{"formula": "Ir", "sg": "Fm-3m", "case": "Pd on Ir's site at the 1/2⟨110⟩ edge dislocation, Burgers vector 1/2⟨110⟩, line along ⟨112⟩, glide plane (111), one defect per 9.4 Å of line", "xc": "r²SCAN on PBEsol geometries", "remark": "this method missed its lab check in other metals", "binding energy to the dislocation (positive = attractive) [eV]": 0.52}
{"formula": "monoclinic HfO2", "case": "(V_O + Lu_Hf) complex, on the O site with 3 Hf neighbours at a mean 2.08 Å, net spin 1 μB at charge 0 and 0 μB at charge -1", "xc": "DFT-r2SCAN", "remark": "such energies were too low in their lab check", "E_abs for electron photoemission to the conduction band from q = -1 (vertical) [eV]": 1.71}
{"formula": "the reaction Al(CH3)3* → Al(CH3)2* + CH3* on Al-terminated γ-TiAl(110) precovered with 8.8 Cl per nm²", "case": "1.37 nm² cell", "xc": "r²SCAN+rVV10//rev-vdW-DF2", "remark": "the same calculation in rev-vdW-DF2 missed its lab check on clean surfaces' barriers; the layer has a lower arrangement that the search missed; the surface itself rearranges; counts from the reactant's rearranged layer; the search may have missed a lower arrangement of the layer; may include a further rebuilding of the surface; the layer is metastable; the slab's lower magnetic state isn't used; it binds differently on the clean surface", "difference in gas-referenced transition-state energy between the covered and clean surfaces (covered − clean) [eV]": 0.84}
{"formula": "reaction AlCl3* → AlCl2* + Cl* on Al-terminated RuAl(100) precovered with 1.9 dmbd per nm²", "case": "1.61 nm² cell, dmbd: 2,3-dimethylbutadiene", "xc": "harmonic transition-state theory on optB88-vdW//rev-vdW-DF2", "remark": "the same calculation in rev-vdW-DF2 missed its lab check on clean surfaces' barriers; the saddle has no imaginary mode on a rigid slab; the layer rearranges into a higher form than its reference, and a lower one may exist; may be too fast, as any rise to the separated fragments isn't counted", "log₁₀ of the forward rate constant kf (s⁻¹) at 200 °C": 1.7, "log₁₀ of the forward rate constant kf (s⁻¹) at 300 °C": 3.6, "log₁₀ of the forward rate constant kf (s⁻¹) at 400 °C": 5.0, "log10 of the reactive sticking coefficient at 300 °C, neglecting site blocking by the layer": 0.0}
{"formula": "CoCl2(10-14) with one added CoCl2 unit", "case": "reaction Co(N2H4)2* + 2 Cl* → CoCl2(N2H4)2(g) at the added Co atom (originally bonded to 4 Cl), 1.49 nm² cell", "xc": "rev-vdW-DF2//r²SCAN+rVV10", "remark": "not checked against measurements; another spin state is close in energy; its electronic state is in doubt", "energy change on desorption of the etch product [eV]": 2.10}
{"formula": "the reaction CH3I* → CH3* + I* on Ni/Si-terminated NiSi(010) (axes b < a < c)", "xc": "harmonic transition-state theory on rev-vdW-DF2", "remark": "this method missed its lab check on barriers", "log₁₀ of the forward rate constant kf (s⁻¹) at 200 °C": 5.5, "log₁₀ of the forward rate constant kf (s⁻¹) at 300 °C": 6.6, "log₁₀ of the forward rate constant kf (s⁻¹) at 400 °C": 7.5, "log10 kb (s⁻¹ per site, unit coverages) at 300 °C": -8.4, "log10 γ at 300 °C, γ = reaction probability per gas-surface collision": -3.0}
{"formula": "the aqueous cleavage of the Ta-O bond of TaO(OH)2-OTaO(OH)2 (a cluster model of Ta2O5) by HF2⁻", "case": "4 further explicit waters, etchant at 1 mol/L, a path on which the metal first binds the new group", "xc": "PBE0-D3(BJ)/SMD//B3LYP-D4", "remark": "this method missed its lab check; the change with temperature is unreliable; the metal has fewer neighbors than in many solids, so may react far more easily than its film; the metal may hold too few waters; ωB97M-V's barriers on metals are below measured ones; forms with a further bridge, which can be much lower, were left out", "common logarithm of the transition-state theory (TST) rate per bond per second in 1 molar etchant at 80 °C": 5.1}
{"formula": "the reactant complex of the gas-phase ligand exchange IrH2F4 + SiH4 → IrH3F3 + SiH3F", "case": "doublet", "xc": "PBE0-D3(BJ)//ωB97X-D3(BJ)", "remark": "not checked against measurements; a species has a lower, rearranged form; strong spin-orbit coupling is left out", "ΔH(298 K) relative to separated reactants [kJ mol⁻¹]": 36.6}
{"formula": "amorphous Ga2O3", "case": "O atom (bonded to 3 Ga at 1.87 to 1.97 Å), defect-free, quenched sample 5", "xc": "LAK on r²SCAN geometries", "remark": "such values missed their lab check; a learned potential made the glass", "NQCC C_Q for ¹⁷O [MHz]": 4.86}
{"formula": "dissociative electron capture by Y(NCO)3 in the gas phase giving Y(NCO)2 + NCO⁻", "xc": "PBE0-D3(BJ)//ωB97X-D3(BJ)", "remark": "not checked against measurements", "thermochemical threshold at 0 K [eV]": 1.80}
{"formula": "4H-SiC", "sg": "P63mc", "case": "B on C's site next to Sc on Si's site, 4H polytype, charge -1, spin 1/2, on the hexagonal site of C and the quasi-cubic site of Si, about Cs symmetry, nucleus: Si with 3 C at 1.88 to 1.89 Å and 1 B at 1.91 Å, 1.91 Å from the atom with the most spin", "xc": "DD-PBE0 on HSE06 geometries", "net unpaired spin inside the atomic Voronoi polyhedron [electrons]": 0.022}
{"formula": "wurtzite GaN", "case": "(B_Ga + As_N) complex, net spin 0 μB at charge +2 and 1 μB at charge +1", "xc": "DFT-HSE06", "(2+/+) double donor level above the valence band [eV]": 0.50, "(2+/+) double donor level below the conduction band [eV]": 2.71}
{"formula": "an O vacancy with added S near the interface of orthorhombic Hf0.5Zr0.5O2(100) on amorphous SiO2", "case": "0.3 Å into the orthorhombic Hf0.5Zr0.5O2 from interface 1", "xc": "HISS", "remark": "one site in one model; the same calculation in HSE06 missed its lab check", "thermodynamic transition level (+2/0) with respect to the valence band maximum of orthorhombic Hf0.5Zr0.5O2 [eV]": 3.18, "thermodynamic transition level (0/-1) with respect to the valence band maximum of orthorhombic Hf0.5Zr0.5O2 [eV]": 6.01}
{"formula": "Zn on Hf's site near the interface of amorphous HfO2 on amorphous In3GaZn2O8", "case": "0.9 Å into the amorphous HfO2 from interface 2, at a site bonded to 8 O", "xc": "DFT-HSE06", "remark": "one site in one model; this method missed its lab check", "isotropic O-17 hyperfine coupling constant of the atom with the largest spin density, charge state +1 [MHz]": -68.6}
{"formula": "ZrHfO4", "sg": "Pc", "case": "(W_Hf + Al_Hf) complex, polar orthorhombic phase, Hf and Zr in alternate (001) planes, charge +1, atom: O with 1 Al at 2.05 Å, 2 Zr at 2.17 to 2.43 Å and 1 W at 2.19 Å, 2.1 Å from the defect", "xc": "PBEsol ΔSCF on r²SCAN geometries", "remark": "such values missed their lab check", "O 1s XPS chemical shift vs. the equivalent site in the defect-free crystal [eV]": -0.03, "O 1s BE shift referenced to the mean over O sites in the pristine host [eV]": 0.20}
{"formula": "wurtzite AlN", "sg": "P63mc", "case": "(Si_Al + Hf_Al) complex, charge 0", "xc": "DFT-r2SCAN", "q_Bader(Al) for one atom 5.2 Å from the defect center [e]": 2.40}
{"formula": "a-In–Ga–Zn–O with cation ratio In:Ga:Zn = 4:1:1", "case": "In atom (bonded to 5 O; 2.80 Å from the defect) at interstitial H (charge +1; as a hydroxyl; nearest metals Ga at 2.7 Å, Ga at 2.7 Å, In at 2.8 Å, In at 2.8 Å and In at 3.0 Å)", "xc": "LAK on r²SCAN geometries", "remark": "such values missed their lab check, which had only other elements; a learned potential made the glass", "¹¹⁵In nuclear quadrupole coupling constant (C_Q) [MHz]": 160}
{"formula": "the reaction 5 TiI4(g) + 4 SiCl4(g) + 18 H2(g) → Ti5Si4(s) + 16 HCl(g) + 20 HI(g)", "xc": "ωB97M-V with measured sublimation enthalpies and rev-vdW-DF2's formation energy of the solid", "remark": "this method missed its lab check", "reaction enthalpy at 298 K [eV]": 20.19}
{"formula": "rutile TiO2", "sg": "P42/mnm", "case": "Rh on Ti's site, charge +2, spin 3/2, about C2 symmetry, nucleus: O with 3 Ti at 1.93 to 1.99 Å, 4.5 Å from the atom with the most spin, mean of 4 alike", "xc": "r²SCAN on HSE06 geometries", "remark": "the ground state is unsure; the sign means little, as η is near 1", "¹⁷O quadrupolar coupling constant CQ [MHz]": 1.19}
{"formula": "reaction Si3H8* → SiH3SiHSiH3* + H* on Si-terminated MnP-type RhSi(011) (axes b < a < c) precovered with 4.4 PF3 per nm²", "case": "1.58 nm² cell", "xc": "harmonic transition-state theory on rev-vdW-DF2", "remark": "this method missed its lab check on clean surfaces' barriers; an adsorbed state may be short-lived", "log10 kb (s⁻¹ per site, unit coverages) at 300 °C": 9.7}
{"formula": "niobium at the coincidence-lattice interface of iridium (111) with the titanium-terminated (111) face of TiN", "case": "one solute atom per 1.02 nm², matched at 16:13 surface cells, rotated by 13.9°, TiN strained by 0.8% and 0.8%", "xc": "DFT-r2SCAN", "remark": "not checked against measurements; an idealized interface, with no sites tried inside the TiN; the conductor would break within itself first", "surface segregation energy, substitutional solute in bulk Ir to the TiN fracture surface, negative if bound [eV]": 3.58}
{"formula": "hexagonal La2O3", "case": "Ti_La defect, charge 0, spin 1/2, about Cs symmetry, nucleus: O with 1 Ti at 1.98 Å and 3 La at 2.36 to 2.37 Å, 1.98 Å from the atom with the most spin", "xc": "DD-PBE0 on HSE06 geometries", "remark": "the sign means little, as η is near 1", "¹⁷O quadrupolar coupling constant CQ [MHz]": -1.56}
{"formula": "aqueous conversion of [Ce(C2O4)(H2O)7]⁺ (capped square antiprismatic, doublet, ligand bound by 2 carboxyl O) to [Ce(C2O4)(H2O)6]⁺ (dodecahedral, doublet, ligand bound by 2 carboxyl O)", "case": "balanced by liquid water; ligand, in any protonation state: oxalate", "xc": "ωB97M-V/SMD//B3LYP-D4 with no outer waters", "remark": "not checked against measurements", "standard-state Gibbs free energy change (25 °C) [kJ mol⁻¹]": -0.6}
{"formula": "monoclinic ZrO2", "case": "Ge_Zr defect, neutral, 1e20 defects/cm³, averaged over directions", "xc": "HSE06 (partly with r²SCAN force constants) + T-matrix and Boltzmann transport", "remark": "the same calculation in r2SCAN missed its lab check; the host's anharmonic force constants fit less well than usual", "200 K lattice thermal conductivity [W/m-K]": 13.7, "400 K lattice thermal conductivity [W/m-K]": 7.13, "600 K lattice thermal conductivity [W/m-K]": 5.07}